Calculated properties

compound	space group	system	functional	vibrational energy ħω of He in the fixed host (lowest of three modes) [meV]	vibrational energy ħω of He in the fixed host (middle of three modes) [meV]	vibrational energy ħω of He in the fixed host (highest of three modes) [meV]
Ti₂N	#136	point defect Heᵢ, lowest-energy site without ZPE, He coordinated by 4 Ti and 1 N	r2SCAN	38	45	96